At the HSE06 level, Na₂SeS in P6₃mc shows an E_f of -0.91 eV/atom.
According to r2SCAN, Pd₅Au₄Ag₂ in P1̄ has an E_f of -0.12 eV/atom.
At the r2SCAN level, Sc₄SbTe₂S₂ in C2/m shows an E_f of -1.66 eV/atom.
According to PBEsol, Zr₂RhAu₆ in C2/m has an E_f of -0.48 eV/atom.
According to BLYP, SrCaY₄O₈ in F4̄3m has an E_f of -3.74 eV/atom.
According to r2SCAN+D3(BJ)-ATM+SOC, BaAu₄As₂ in C2/m (remark: doubtful: it includes the strain energy of another functional's geometry) has an E_f of -0.37 eV/atom.
At the r2SCAN level, Pt₂Au in I4/mmm shows an E_f of 0.05 eV/atom.
At the SOGGA level, Ta₈Ga₂AlGeC₄ in Imm2 (remark: doubtful: it includes the strain energy of another functional's geometry) shows an E_f of -0.57 eV/atom.
According to HSE06, Cu₂Si in P6̄2m (remark: doubtful: it includes the strain energy of another functional's geometry) has an E_f of 0.02 eV/atom.
At the PET-OMat-S (machine-learned potential) level, Tl₂ReCl₂Br₄ in C2/m (remark: not the ground state) shows an E_f of -0.84 eV/atom.
According to PBEsol, Ti₃Pt₃Ge₂Si in P6̄2m has an E_f of -0.89 eV/atom.
At the AM05 level, Sc₃VO₆ in R3̄ (remark: doubtful: it includes the strain energy of another functional's geometry) shows an E_f of -3.27 eV/atom.
At the r2SCAN+D3(BJ) level, a two-dimensional crystal of VSn₃SSe₇ in Cm (thickness 1 layer) (remark: doubtful: it includes the strain energy of another functional's geometry) shows an E_f of -0.41 eV/atom.
At the r2SCAN level, SrMg₅In₂ in Immm shows an E_f of -0.22 eV/atom.
According to MACE-MPA-0 (machine-learned potential), Ba2CuZn in R3m has an E_f of -0.13 eV/atom.
At the PBEsol level, CuAu₃InSb in R3m shows an E_f of -0.02 eV/atom.
At the PBEsol level, Cu₄TiSiSe₂Te₄ in Cm shows an E_f of -0.18 eV/atom.
According to LDA, TaNb in R-3m has an E_f of 0.16 eV/atom.
According to LAK, MgCdHg4S6 in Cm (remark: doubtful: it includes the strain energy of another functional's geometry) has an E_f of -0.47 eV/atom.
According to LDA, magnesium nitride (Mg₃N₂) in P6₃/mmc (remark: doubtful: it includes the strain energy of another functional's geometry) has an E_f of -0.82 eV/atom. When Mg3N2 (Ia-3) is measured, the formation enthalpy is -461.2 kJ/mol (298 K).
According to PBEsol, V₃GeO₈ in Immm has an E_f of -2.27 eV/atom.
According to MACE-MPA-0 (machine-learned potential), SrAs₂S₄ in P1 has an E_f of -0.68 eV/atom.
According to HSE06, Sc₂SbTe in R3m (remark: doubtful: it includes the strain energy of another functional's geometry) has an E_f of -1.18 eV/atom.
At the SevenNet-l3i5 (machine-learned potential) level, Ti₃TaC₂N₂ in R3̄m shows an E_f of -1.29 eV/atom.
According to PET-OMat-S (machine-learned potential), Sr₄Ir₄Ga₂SiGe in I4mm has an E_f of -0.59 eV/atom.
At the AM05 level, Lu₄C₃ in I4̄3d (remark: doubtful: it includes the strain energy of another functional's geometry) shows an E_f of -0.38 eV/atom.
According to SevenNet-0 (machine-learned potential), Ca₃Ag₂F₈ in P2/m has an E_f of -2.93 eV/atom.
According to LDA, TaW5 in C2/m (remark: doubtful: it includes the strain energy of another functional's geometry) has an E_f of -0.06 eV/atom.
According to r2SCAN, Mg₄RhCu in I422 has an E_f of -0.29 eV/atom.
According to vdW-DF-cx, Pd25Ge9 in P-3 (remark: doubtful: it includes the strain energy of another functional's geometry) has an E_f of -0.44 eV/atom.
At the rMS-RPBEl level, In₂Te in C2/m (remark: doubtful: it includes the strain energy of another functional's geometry) shows an E_f of -0.15 eV/atom. Experimentally, In2Te (phase not stated) has a formation enthalpy of -19 kcal/mol (298 K).
At the PBEsol level, a sheet of WReS4 shows an E_f of -0.63 eV/atom.